amorphous SiO2 with 4.1 OH per nm², reaction [C4H10O2Si]H* + HfCp(NMe2)3 → [C4H10O2Si]Hf(C5H5)(NMe2)2* + HNMe2 (HfCp(NMe2)3 = (cyclopentadienyl)tris(dimethylamido)hafnium) at a full inhibitor layer of butyltrihydroxysilane (bound by Si(nBu)(OH)3 + H* → SiC4H11O2* + H2O; 2.8 per nm²), less one molecule per cell,, 1.45 nm² cell, gas at 10 Pa by transition-state theory on ωB97M-V//r2SCAN+rVV10 (remark: not checked against measurements; one patch of a glass that a learned potential made; the slab has a lower form; with estimated vibrations) → log10 of the site-normalized net reaction rate in s⁻¹ at 150 °C, with competing channels neglected 4.1, log10 of the site-normalized net reaction rate in s⁻¹ at 250 °C, with competing channels neglected 4.1, log10 of the site-normalized net reaction rate in s⁻¹ at 350 °C, with competing channels neglected 4.0
amorphous Si₃N₄ film surface with NH₂ and NH site densities of 4.3 and 4.3 nm⁻², respectively, reaction N-H* + MoCl5 → N-MoCl4* + HCl at a full inhibitor layer of CF3C2H4SH (bound by CF3C2H4SH + NH2* → C3H4SF3* + NH3; 3.4 per nm²), less one molecule per cell,, 1.16 nm² surface unit cell, gas-phase pressure of 10 Pa by transition-state theory on optB88-vdW//r2SCAN+rVV10 (remark: not checked against measurements; from a constrained structure, not a true saddle; its edge-sharing tetrahedra may be unusually reactive; one patch of a glass that a learned potential made; the reference layer relaxed to a lower form; the slab has a lower form; with estimated vibrations) → log10 of the site-normalized net reaction rate in s⁻¹ at 250 °C, with competing channels neglected 0.3, log10 of the site-normalized net reaction rate in s⁻¹ at 400 °C, with competing channels neglected -0.3, log10 of the site-normalized net reaction rate in s⁻¹ at 550 °C, with competing channels neglected -0.6
bare Ru(0001) surface, reaction Hf(NMe2)4 → C8H23HfN4* + H* (by C-H scission; Hf(NMe2)4 = tetrakis(dimethylamido)hafnium) at a full inhibitor layer of butylphosphonic acid (bound by BuPO3H2 → PC4H10O3* + ½ H2; 5.7 per nm²), 1.57 nm² surface unit cell, gas-phase pressure of 10 Pa by transition-state theory on rev-vdW-DF2//r2SCAN+rVV10 (remark: not checked against measurements; a surface atom is drawn up, over an unknown barrier; from a constrained structure, not a true saddle; its electronic state is in doubt; the final products' energy is unknown; the reference layer relaxed to a lower form; with estimated vibrations) → log10 of the site-normalized net reaction rate in s⁻¹ at 150 °C, with competing channels neglected -104.7, log10 of the site-normalized net reaction rate in s⁻¹ at 250 °C, with competing channels neglected -86.0, log10 of the site-normalized net reaction rate in s⁻¹ at 350 °C, with competing channels neglected -73.2
non-crystalline HfO₂ with 6.7 surface OH groups per square nanometer, reaction O-H* + HfCp(NMe2)3 → O-Hf(C5H5)(NMe2)2* + HNMe2 (HfCp(NMe2)3 = (cyclopentadienyl)tris(dimethylamido)hafnium) at a full inhibitor layer of trimethoxy(propyl)silane (bound by Si(nPr)(OMe)3 + H* → SiC5H13O2* + CH4O; 2.5 per nm²), 1.19 nm² surface unit cell, gas-phase pressure of 10 Pa by transition-state theory on optB88-vdW//r2SCAN+rVV10 (remark: not checked against measurements; from a constrained structure, not a true saddle; one patch of a glass that a learned potential made; the final products' energy is unknown; with estimated vibrations) → log10 of the site-normalized net reaction rate in s⁻¹ at 150 °C, with competing channels neglected -46.2, log10 of the site-normalized net reaction rate in s⁻¹ at 250 °C, with competing channels neglected -38.8, log10 of the site-normalized net reaction rate in s⁻¹ at 350 °C, with competing channels neglected -33.7
amorphous Al2O3 with 7.2 F per nm², reaction SiMe3(NMe2) → SiMe3* + NMe2* (SiMe3(NMe2) = (dimethylamino)trimethylsilane), 1.11 nm² cell, gas at 10 Pa by transition-state theory on rev-vdW-DF2//r2SCAN+rVV10 (remark: this method missed its lab check on sticking probabilities; a product has no bond to the surface, and might desorb; one patch of a glass that a learned potential made; the product can fall back, so it assumes a further step that takes 1 s; the slab has a lower form; with estimated vibrations) → log10 of the site-normalized net reaction rate in s⁻¹ at 150 °C, with competing channels neglected -11.5, log10 of the site-normalized net reaction rate in s⁻¹ at 250 °C, with competing channels neglected -8.9, log10 of the site-normalized net reaction rate in s⁻¹ at 350 °C, with competing channels neglected -9.7, log10 of the site-normalized net reaction rate in s⁻¹ at 450 °C, with competing channels neglected -10.5
bare W(110) surface, reaction [C2H5O]* + Mo(PhEt)2 → [C2H5O]Mo(PhEt)* + PhEt (Mo(PhEt)2 = bis(ethylbenzene)molybdenum) at a full inhibitor layer of ethanol (bound by EtOH → C2H5O* + ½ H2; 6.7 per nm²), 1.48 nm² surface unit cell, gas-phase pressure of 10 Pa by transition-state theory on rev-vdW-DF2//r2SCAN+rVV10 (remark: not checked against measurements; from a constrained structure, not a true saddle; its electronic state is in doubt; the final products' energy is unknown; with estimated vibrations) → log10 of the site-normalized net reaction rate in s⁻¹ at 150 °C, with competing channels neglected -64.2, log10 of the site-normalized net reaction rate in s⁻¹ at 250 °C, with competing channels neglected -52.5, log10 of the site-normalized net reaction rate in s⁻¹ at 350 °C, with competing channels neglected -44.5